DFT results

| compound | space group | system | functional | result |
|---|---|---|---|---|
| CaTi3O7 | Pnma | - | r2SCAN+U | shear modulus 41 GPa; Young's modulus E 94 GPa |
| Fe3O5B ludwigite | Pbam | - | r2SCAN+U | shear modulus 62.5 GPa; Young's modulus E 167 GPa |
| Nb2B3 | Cmcm | (1 0 1) surface | r2SCAN | work function φ 4.22 eV |
| Ga4SnSb2Se | I-4 | - | HSE06 | calculated minimum vertical gap between the valence and conduction bands 0.50 eV |
| Hg2GeSe4 | I-4 | - | r2SCAN+rVV10 | compression modulus 39 GPa |
| Cr3Al3Li4Sb2O16 | Cm | - | r2SCAN+U | density 4.66 g/cm^3; energy above the convex hull of competing phases -1 meV/atom |
| Ir2Ti2La | I4/mmm | - | r2SCAN | ΔE_f -0.88 eV atom⁻¹ |
| strontium nickel niobate | P-3m1 | (10-11) surface | r2SCAN | surface energy γ 1.19 J m⁻² |
| Zn3Te2S | Cc | - | r2SCAN with spin-orbit coupling | overall weight of one spin axis in the VB-edge spin texture with the r2SCAN meta-GGA 93 %; CBM spin splitting (r2SCAN) 0.000 meV; coefficient of the k-linear term in the conduction-band-edge spin splitting calculated with r2SCAN 0.03 eV Å; Rashba contribution to the spin texture at the conduction band edge (r2SCAN) 0.00 %; valley splitting energy at the top of the valence band with the r2SCAN meta-GGA 0.000 meV |
| CuAs2O6 | C2/m | - | r2SCAN+U+rVV10 | density 5.82 g/cm^3 |
| CoCs2Se2 | Ibam | - | PBEsol+DMFT at 600 K with a fixed double counting | percentage of magnetic-ion-derived states at the poorer edge of the DMFT gap E_g, reported as 0 if E_g is zero or set by a wide band 48 % |
| K2GeAs2 | Ibam | - | r2SCAN+rVV10 | shear modulus 11 GPa; Young's modulus E 28 GPa |